PdPtZnGa (F4̄3m, no. 216) / DFT (r2SCAN) / C11: 179 GPa / C12: 182 GPa / C44: 74.0 GPa